DFT results

Calculations on SrLa$_2$SnO$_6$ (R3) (-1% (0001) biaxial strain) with DFT-PBEsol yield an energy relative to the unstrained cell of 2.329 meV/atom and a mean in-plane stress, positive in tension of -2.282 GPa. With DFT-PBEsol, we obtain for zinc metavanadate (ZnV$_2$O$_6$) (Amm2) a mean electron mass of 1.54 electron masses. Calculations on ordered MoS$_{0.5}$Te$_{0.75}$Se$_{0.75}$ (Pm) with r²SCAN+rVV10 yield a volume of 21.7 Å³ per atom. Calculations on Y$_4$AuAsSe$_2$ (P2/m) (+0.8% [010] uniaxial strain) with DFT-r2SCAN yield a longest distance from Au to its first shell of neighbours of 2.900 Å and a mean transverse strain of -0.262 %. With DFT-HSE06, we obtain for Sr$_3$Al$_3$Si$_2$SbO$_{14}$ (P321) (+0.75% (0001) biaxial strain) a calculated band gap of 5.94 eV. Calculations on ordered Cu$_2$Zn$_{0.5}$Hg$_{0.5}$SnSe$_3$Te (Cm) (uniaxially strained by +3% along [010], zero transverse strain) with DFT-r2SCAN yield a mean distance to the nearest neighbour of 2.503 Å, a shortest distance from Sn to its first shell of neighbours of 2.587 Å and a longest distance from Sn to its first shell of neighbours of 2.811 Å. Calculations on Mn$_8$Ge (I4/mmm) with MS-PBEl (remark: doubtful: it includes the strain energy of another functional's geometry) yield an energy of formation of 0.18 eV per atom. With r²SCAN+D3(BJ), we obtain for BeCu$_2$SiS$_4$ (Aem2) a mean electron mass of 0.45 electron masses.